Computed values

| Crystal | Space group | Case | Method | Result | measured |
|---|---|---|---|---|---|
| K2Cu2GeS4 | C222, no. 21 | - | hybrid DFT (HSE06) | calculated bandgap 2.10 eV | K2Cu2GeS4 (monoclinic): band gap = 2.3 eV (single crystal) |
| Ni3MnFe2O8 | R-3m, no. 166 | element: Ni | PBEsol+U+V (U and V by linear response) | highest PBEsol+U+V on-site magnetic moment 3.62 μ_B | - |
| HfVBr6 | P-31m, no. 162 | - | r²SCAN+rVV10 | mass per unit volume 4.94 g/cm³; E_compound − E_competing phases 4 meV atom⁻¹; E_coh per atom 4.02 eV atom⁻¹ | - |
| La5Sm3Mg2Cu2 | F-43m | - | DFT (PBEsol) | Hubbard-I promotion energy of an f electron into empty conduction states 5.5 eV | - |
| PbFe2Te4 | C2/m, no. 12 | - | r²SCAN+rVV10 | maximum local magnetic moment 3.11 μ_B; spontaneous magnetization 0.00 T; FM stabilisation energy against the most favourable competing order -140 meV per magnetic atom | - |
| AcFe5As3 | P2_1/m, no. 11 | - | DFT (r2SCAN) | cell volume per atom 17.2 A^3/atom | - |
| Li2CrH7 | Imm2, no. 44 | - | DFT (r2SCAN) | formation energy from the elements -0.12 eV atom⁻¹ | - |
| LuFe2 | P6_3/mmc, no. 194 | - | DFT (r2SCAN) | cell volume per atom 15.8 A^3/atom | - |